MS-PBEl gives Zr4MoN4 (zirconium molybdenum nitride) in I4/m, tetragonal (+1.5% biaxial strain in the (001) plane) a density of states within about 0.2 eV of the Fermi level of 0.269 states/eV per atom, an energy relative to the unstrained cell of 9.224 meV/atom and a mean in-plane stress, positive in tension of 7.840 GPa. HSE predicts that InBiV2O8 (indium bismuth vanadium oxide) in I-4, tetragonal has a computed smallest direct gap of 3.639 eV and a hole mass (harmonic mean over directions) of 2.897 m_e.